Computed values

A nitrogen interstitial (N_i) in GaN (charge +1, spin 1, about Cs symmetry, nucleus: N with 1 N at 1.26 Å and 2 Ga at 1.96 Å, part of the defect and with the most spin, mean of 2 alike) was studied in HSE, where its atomic p spin population ρ_p (PAW sphere) equals 0.542 electrons.
An aluminum monovacancy (V_Al) in sapphire (Al2O3) (charge +3, spin 2, about C1 symmetry, nucleus: O with 4 Al at 1.86 to 1.97 Å, 2.33 Å from the atom with the most spin) was studied in HSE (remark: a lower, rearranged state exists; the state is in doubt; the ground state is unsure), where its atomic p spin population ρ_p (PAW sphere) equals 0.093 electrons.
Within HSE, a nitrogen atom occupying an oxygen lattice site (N_O) in MgO (charge +2, spin 1/2, about C2v symmetry, nucleus: N with 1 O at 1.46 Å and 4 Mg at 1.98 to 2.33 Å, part of the defect and with the most spin) (remark: this charge is never the stable one) is found to have an atomic p spin population ρ_p (PAW sphere) of 0.494 electrons.
A copper atom occupying a hafnium lattice site (Cu_Hf) in monoclinic HfZrO4 (space group Pc, monoclinic) (polar orthorhombic phase, Hf and Zr in alternate (001) planes, charge +2, spin 3/2, about C1 symmetry, nucleus: O with 2 Hf at 2.08 to 2.16 Å, 1 Zr at 2.24 Å and 1 O at 2.31 Å, 5.03 Å from the atom with the most spin) was studied in HSE (remark: a lower, rearranged state exists), where its atomic p spin population ρ_p (PAW sphere) equals 0.232 electrons.
A phosphorus atom occupying an aluminum lattice site (P_Al) in AlN (charge -3, spin 1/2, about C1 symmetry, nucleus: N with 4 Al at 1.85 to 1.94 Å, 3.07 Å from the atom with the most spin) was studied in HSE (remark: this charge is never the stable one), where its atomic p spin population ρ_p (PAW sphere) equals 0.023 electrons.
An iron atom occupying a titanium lattice site (Fe_Ti) in rutile (TiO2) (charge +2, spin 2, about Cs symmetry, nucleus: O with 1 Fe at 1.76 Å and 2 Ti at 2.08 to 2.18 Å, 1.76 Å from the atom with the most spin, mean of 2 alike) was studied in HSE, where its atomic p spin population ρ_p (PAW sphere) equals 0.209 electrons.
Within HSE, an oxygen–silicon defect pair (O_i–Si_In) in cubic In2O3 (charge 0, spin 1/2, on the In site with 6 O at a mean 2.19 Å, about C1 symmetry, nucleus: O with 1 Si at 1.68 Å and 3 In at 2.15 to 2.36 Å, 4.56 Å from the atom with the most spin) (remark: this charge is never the stable one) is found to have an atomic p spin population ρ_p (PAW sphere) of 0.018 electrons.
A vacancy–hafnium defect pair (V_O–Hf_Si) in α-quartz SiO2 (space group P3221, trigonal) (charge -1, spin 1/2, about C1 symmetry, nucleus: O with 2 Si at 1.61 to 1.62 Å, 3.5 Å from the atom with the most spin) was studied in HSE (remark: a lower, rearranged state exists), where its atomic p spin population ρ_p (PAW sphere) equals 0.004 electrons.
Within HSE, Si on Hf's site next to a vacancy of O in monoclinic HfO2 (space group P21/c) (charge +1, spin 1/2, on the O site with 3 Hf at a mean 2.08 Å, about C1 symmetry, nucleus: O with 4 Hf at 2.16 to 2.29 Å, 5.89 Å from the atom with the most spin) (remark: this charge is never the stable one) is found to have an atomic p spin population ρ_p (PAW sphere) of 0.007 electrons.
Ag on Zn's site in wurtzite ZnO (space group P63mc) (charge +1, spin 1, about Cs symmetry, nucleus: O with 3 Zn at 1.95 to 2.00 Å and 1 Ag at 2.09 Å, 2.09 Å from the atom with the most spin, mean of 2 alike) was studied in HSE, where its atomic p spin population ρ_p (PAW sphere) equals 0.172 electrons.
A nitrogen monovacancy (V_N) in sinoite (Si2N2O) (charge +2, spin 1/2, about C1 symmetry, nucleus: N with 3 Si at 1.68 to 1.75 Å, 3.21 Å from the atom with the most spin) was studied in HSE (remark: this charge is never the stable one), where its atomic p spin population ρ_p (PAW sphere) equals 0.063 electrons.
A magnesium atom occupying a gallium lattice site (Mg_Ga) in monoclinic Ga2O3 (charge 0, spin 1/2, on the Ga site with 6 O at a mean 2.00 Å, about C1 symmetry, nucleus: O with 2 Ga at 1.81 to 1.82 Å and 1 Mg at 1.98 Å, 2.86 Å from the atom with the most spin) was studied in HSE, where its atomic p spin population ρ_p (PAW sphere) equals 0.029 electrons.
A nitrogen atom occupying an oxygen lattice site (N_O) in rutile GeO2 (charge +2, spin 1/2, about C1 symmetry, nucleus: N with 1 O at 1.41 Å and 2 Ge at 1.86 to 2.04 Å, part of the defect and with the most spin) was studied in HSE (remark: this charge is never the stable one), where its atomic p spin population ρ_p (PAW sphere) equals 0.557 electrons.
Within HSE, a lithium atom occupying a zinc lattice site (Li_Zn) in monoclinic InGaZnO4 (space group P2/m, monoclinic) (Ga and Zn ordered in rows, charge 0, spin 1/2, about C1 symmetry, nucleus: O with 1 Ga at 1.91 Å, 1 Li at 2.03 Å and 1 Zn at 2.03 Å, with the most spin) is found to have an atomic p spin population ρ_p (PAW sphere) of 0.678 electrons.
A carbon atom occupying a silicon lattice site (C_Si) in β-Si3N4 (charge -3, spin 1/2, about C1 symmetry, nucleus: N with 3 Si at 1.66 to 1.89 Å, 2.51 Å from the atom with the most spin) was studied in HSE (remark: this charge is never the stable one), where its atomic p spin population ρ_p (PAW sphere) equals 0.021 electrons.
Within HSE, As on Zr's site in monoclinic ZrO2 (space group P21/c) (charge -2, spin 1/2, about C1 symmetry, nucleus: O with 3 Zr at 2.06 to 2.16 Å, 2.97 Å from the atom with the most spin) (remark: this charge is never the stable one) is found to have an atomic p spin population ρ_p (PAW sphere) of 0.007 electrons.